With PBEsol, we obtain for Ti2Ba3O7 (#42) (-1% biaxial strain in the (001) plane) a calculated smallest direct gap of 2.186 eV.
Calculations on AgNO2 (silver(I) nitrite) (#44) (+1.2% uniaxial strain along [100]) with GW (G0W0@PBE) yield a calculated smallest direct gap of 3.600 eV.
Calculations on GeBiSbSe4 (#160) (on the lattice of SnBiSbSe4) with r2SCAN+rVV10 yield a calculated smallest direct gap of 0.326 eV.
Calculations on a 2D sheet of InS (indium(II) sulfide) with HSE06@PBE yield a calculated smallest direct gap of 2.847 eV.
With PBE0@PBE, we obtain for LiF2H (#166) (-2% biaxial strain in the (0001) plane) a calculated smallest direct gap of 11.35 eV.
Calculations on GaInSSe (#187) with HSE06 yield a calculated smallest direct gap of 1.617 eV.
With HSE06, we obtain for InScN2 (#166) (+1% biaxial strain in the (0001) plane) a calculated smallest direct gap of 2.627 eV.
With HSE06@PBE, we obtain for rock-salt sodium hydride (-1.2% uniaxial strain along [001]) a calculated smallest direct gap of 5.833 eV.
Calculations on Mg4Te3Se (#215) with LDA yield a calculated smallest direct gap of 2.050 eV.
With PBEsol, we obtain for SnGe2CO8 (Cmm2) (on the lattice of SnGe2SiO8) (remark: doubtful: the gap is so narrow that the bands may be crossed or inverted) a calculated smallest direct gap of 0.138 eV.
Calculations on a sheet of ZrSnS2Se2 (-3% biaxial strain in its plane) with HSE06 yield a calculated smallest direct gap of 1.244 eV.
With r2SCAN, we obtain for K2NiF4-type ZrBa2O4 a calculated smallest direct gap of 3.748 eV.
With PBEsol, we obtain for Zr3Ge3N8 (R3) (+2% biaxial strain in the (0001) plane, other dimensions held) a calculated smallest direct gap of 2.188 eV.
Calculations on PbZnSSe (Pmm2) with PBE0@PBE yield a calculated smallest direct gap of 2.670 eV.
With HSE06, we obtain for TiO2 (titanium(IV) oxide) (#227) a calculated smallest direct gap of 3.221 eV. Experimentally, TiO2 (anatase, I41/amd) has a smallest direct gap of 3.5 eV.
With WC, we obtain for Al2Se3 (dialuminum triselenide) (#146) (+0.75% biaxial strain in the (0001) plane) a calculated smallest direct gap of 0.965 eV. In the lab, unstrained Al2Se3 (wurtzite, P63mc) shows a band gap of 3.1 eV (298 K).